{"formula": "the gas-phase dissociative ionization e⁻ + InHF2 → InHF⁺ + F + 2 e⁻", "xc": "CCSD(T)//ωB97X-D3(BJ)", "remark": "not checked against measurements", "thermochemical threshold energy at 0 K [eV]": 12.51}
{"formula": "Mo(110), with half a layer of O in threefold hollows (2×1)", "case": "Cl atom (in Cl3Ti; bonded to Ti, and to 2 Mo of the surface) of the adsorbed product of the step TiCl4 → TiCl3* + Cl*, coverage 0.89 per nm²", "xc": "PBEsol ΔSCF on r2SCAN+rVV10 geometries", "remark": "its lab check passed, but had no case like this; the product may have lower forms", "core-level Cl 2p3/2 binding energy (from the Fermi level, calibrated to one measured line) [eV]": 198.78}
{"formula": "bare Si(100), with buckled dimers (p(2×2))", "case": "surface Si atom (bonded to 3 Si, and to Al of the adsorbate; 0.4 Å below the adsorbate-free surface's top heavy atom) beside intact adsorbed AlMeCl2, coverage 0.85 per nm²", "xc": "PBEsol ΔSCF on r2SCAN+rVV10 geometries", "remark": "its lab check passed, but had no case like this; at best metastable, as a reacted form is lower", "core-level Si 2p3/2 binding energy (from the vacuum level of the adsorbate-free surface, calibrated to one measured line) [eV]": 104.22, "core-level Si 2p3/2 binding-energy shift (relative to the substrate's own line) [eV]": -0.12}
{"formula": "bare Ru(0001)", "case": "C atom (bonded to O and 2 C, and to Ru of the surface; one of 2 alike) of intact adsorbed acetylacetone (enol), coverage 0.99 per nm²", "xc": "r2SCAN ΔSCF on r2SCAN+rVV10 geometries", "remark": "its lab check passed, but had no case like this", "core-level C 1s binding energy (from the Fermi level, calibrated to one measured line) [eV]": 285.99}
{"formula": "gaseous GaCl(OMe)", "case": "name: chloro(methoxo)gallium", "xc": "binary-encounter-Bethe (BEB) theory on Hartree-Fock orbitals with an ωB97M-V threshold", "remark": "not checked against measurements", "total electron-impact ionization cross section at 70 eV [Å²]": 10.1, "total electron-impact ionization cross section at 100 eV [Å²]": 9.95, "total electron-impact ionization cross section at 200 eV [Å²]": 8.15, "total electron-impact ionization cross section at 500 eV [Å²]": 5.02, "total electron-impact ionization cross section at 1000 eV [Å²]": 3.14}
{"formula": "monoclinic hafnia", "sg": "P21/c", "case": "iridium at an interstitial site, net spin 1 μB at charge +4 and 0 μB at charge +3", "xc": "HSE06 hybrid DFT", "remark": "an unsure charge correction; the host also self-traps holes; such energies were too low in their lab check", "vertical photoionization energy (hole release from charge +4) [eV]": 1.66}
{"formula": "CH3CH(OH)CH2NCH2 adsorbed on δ-Ni2Si(100) (b < a < c setting) with Ni termination", "xc": "detailed balance with unit sticking on optB88-vdW//rev-vdW-DF2", "remark": "the same calculation in rev-vdW-DF2 missed its lab check on binding energies", "log10 of the desorption rate constant in s⁻¹ (200 °C)": -1.5, "log10 of the desorption rate constant in s⁻¹ (300 °C)": 1.9, "log10 of the desorption rate constant in s⁻¹ (400 °C)": 4.2}
{"formula": "Si dangling bond (backed by three Si) near the interface of HfO2/SiO2 on Si(001) (model 2)", "case": "0.6 Å into the Si from interface 1, the upper (001) face of Si against SiO2, total charge 0, reaction: Si• + H2 → Si-H + H", "xc": "HSE06 hybrid DFT", "remark": "one path at one site in one model; the products have a lower arrangement; this method missed its lab check", "reverse barrier [eV]": 0.05, "reaction energy (final less initial state) [eV]": 1.09}
{"formula": "a-Ga-Zn-O (cation ratio Ga:Zn = 5:1)", "case": "Ga atom (neighbours O at 1.81, 1.86 and 1.87 Å; H at 1.65 Å; nearest metal Ga at 2.72 Å; 1.65 Å from the defect) at an O vacancy holding one H (charge 0; as H on metal; the missing O was bonded to 2 Ga and 1 Zn; nearest metals Ga at 1.8 Å, Zn at 2.0 Å, Ga at 2.2 Å, Ga at 2.6 Å and Ga at 2.8 Å)", "xc": "r2SCAN meta-GGA", "remark": "a learned potential made the glass; this form is never the stable one in HSE06", "net s spin on the atom (in its PAW sphere) [electrons]": 0.003, "net p spin on the atom (in its PAW sphere) [electrons]": 0.017, "net d spin on the atom (in its PAW sphere) [electrons]": 0.004}
{"formula": "the gas-phase dissociative electron attachment e⁻ + InI → In⁻ + I", "xc": "ωB97M-V//ωB97X-D3(BJ)", "remark": "not checked against measurements; an atom's spin-orbit lowering may be too small", "thermochemical threshold energy at 0 K [eV]": 2.87}
{"formula": "gas-phase reaction YCp2(NH2) → YCp2 + NH2", "xc": "a collision-limit estimate on PBE0-D3(BJ)", "remark": "not checked against measurements", "log10 of an upper bound on the high-pressure rate constant in s⁻¹ (200 °C)": -26.3, "log10 of an upper bound on the high-pressure rate constant in s⁻¹ (300 °C)": -18.5, "log10 of an upper bound on the high-pressure rate constant in s⁻¹ (400 °C)": -13.0}
{"formula": "boron nitride", "sg": "F-43m", "case": "substitutional copper on the boron site", "xc": "DD-RSH-CAM", "remark": "less sure for a partly filled d or f shell; this method missed its lab check", "transition level above valence band (+1/0) [eV]": 0.97, "transition level below conduction band (+1/0) [eV]": 5.57, "transition level above valence band (0/-1) [eV]": 1.96, "transition level below conduction band (0/-1) [eV]": 4.58, "transition level above valence band (-1/-2) [eV]": 4.82, "transition level below conduction band (-1/-2) [eV]": 1.72}